Simulation summary

## gas-phase reaction Zr(NHtBu)(NMe2)3 → Zr(NMe2)3 + NHtBu
a collision-limit estimate on ωB97M-V//PBE0-D3(BJ) results
remark: not checked against measurements
log10 of an upper bound on the high-pressure rate constant in s⁻¹ (200 °C): -24.6
log10 of an upper bound on the high-pressure rate constant in s⁻¹ (300 °C): -16.8
log10 of an upper bound on the high-pressure rate constant in s⁻¹ (400 °C): -11.4

## gas-phase reaction [LaH3]2 → 2 LaH3
a collision-limit estimate on CCSD(T)//PBE0-D3(BJ) results
remark: not checked against measurements
log10 of an upper bound on the high-pressure rate constant in s⁻¹ (200 °C): -13.9
log10 of an upper bound on the high-pressure rate constant in s⁻¹ (300 °C): -8.2
log10 of an upper bound on the high-pressure rate constant in s⁻¹ (400 °C): -4.2

## gas-phase reaction SiH3(OtBu) → SiH2(OtBu) + H
a collision-limit estimate on CCSD(T)//PBE0-D3(BJ) results
remark: not checked against measurements
log10 of an upper bound on the high-pressure rate constant in s⁻¹ (200 °C): -25.8
log10 of an upper bound on the high-pressure rate constant in s⁻¹ (300 °C): -18.4
log10 of an upper bound on the high-pressure rate constant in s⁻¹ (400 °C): -13.1

## gas-phase reaction Ti(C5Me5)Et3 → Ti(C5Me5)Et2 + Et
a collision-limit estimate on r2SCAN-D4//PBE0-D3(BJ) results
remark: not checked against measurements
log10 of an upper bound on the high-pressure rate constant in s⁻¹ (200 °C): -2.1
log10 of an upper bound on the high-pressure rate constant in s⁻¹ (300 °C): 1.7
log10 of an upper bound on the high-pressure rate constant in s⁻¹ (400 °C): 4.3